Simulation summary

AM05 gives the (11-20) surface of InAl2N2P [P3m1] (6.9 Å film) an ionisation energy of 4.82 eV.
GGA-PBE predicts that a film with its surfaces parallel to the (0001) planes of silica (roughly 7 Å in thickness, outermost O sites occupied by S) has an ionisation energy of 7.12 eV.
HSE predicts that orthorhombic Al2GaSb3 (010) [Imm2, #44] (6.5 Å thick) has an ionisation energy of 5.06 eV.
rSCAN predicts that cubic cesium tin(IV) chloride (111) [Fm-3m, #225] (17.3 Å thick) has an ionisation energy of 7.14 eV.
PBEsol+D3 gives a sheet of AlGa5Te5Se an ionisation energy of 4.99 eV.
GGA-PBEsol gives rhombohedral indium(III) oxide (0001) (9.7 Å thick) an ionisation energy of 6.58 eV. Experimentally, In2O3 (Ia-3) has an ionisation energy of 8.15 eV.
PBE+D3(BJ) predicts that a sheet of InTe [P63/mmc] (1 layer) has an ionisation energy of 5.46 eV.
HSE06@PBE predicts that the (100) surface of InGa2As3 [Imm2] (8.1 Å film) has an ionisation energy of 5.26 eV.
HSE gives a sheet of ZrS2 (under -0.75% of biaxial strain in its plane) an ionisation energy of 6.91 eV.
DFT-LDA predicts that monoclinic GeN4Si2 (010) [P2_1/m, #11] (7.5 Å thick) has an ionisation energy of 6.00 eV.
HSE06@PBE gives monoclinic ordered Hf0.5Zr0.5O2 (010) [P2_1/m, #11] (7.2 Å thick) an ionisation energy of 7.17 eV.
PBE+D3 predicts that trigonal lanthanum lutetium oxide (11-20) [P3m1, #156] (7.5 Å thick) has an ionisation energy of 4.06 eV.
r2SCAN+D3(BJ) predicts that a sheet of HfSn3S8 [C2/m] (1 layer) has an ionisation energy of 6.94 eV.
PBE+D3 predicts that rhombohedral ordered Mg0.4Zn0.6Te (010) [R3m, #160] (8.7 Å thick) has an ionisation energy of 5.55 eV.
r²SCAN predicts that rhombohedral ordered InP0.5As0.5 (11-20) [R3m, #160] (6.4 Å thick) has an ionisation energy of 5.28 eV.
HSEsol predicts that the (010) surface of NaLi2Sc3N3Cl3 [Cm] (10.0 Å film) has an ionisation energy of 5.23 eV.
HSE06@PBE predicts that antifluorite rubidium selenide (111) [Fm-3m, #225] (13.8 Å thick) has an ionisation energy of 3.71 eV.
GGA-PBEsol gives trigonal AlBN2 (11-20) [P3m1, #156] (8.6 Å thick) an ionisation energy of 5.17 eV.
DFT-LDA gives β-germanium nitride (0001) [P6_3/m, #176] (4.6 Å thick) an ionisation energy of 6.30 eV.
GGA-PBE predicts that tetragonal Ag4O4W (001) [I4/mmm, #139] (4.8 Å thick) has an ionisation energy of 5.24 eV.
HSE06@PBE predicts that a sheet of BAs [P-6m2] (2 layers) has an ionisation energy of 5.18 eV.
HSE06@PBE gives baddeleyite-type NNbO (010) (7.5 Å thick) an ionisation energy of 3.81 eV.
PBE+D3(BJ) gives an isolated sheet of monoclinic ordered Sn0.5Ge0.5Se2 [C2/m, #12] (thickness of 2 layers) an ionisation energy of 5.71 eV.
HSE predicts that m-zirconium dioxide (001) (5.3 Å thick) (remark: doubtful: a label or description may not fit the structure that was computed) has an ionisation energy of 8.09 eV.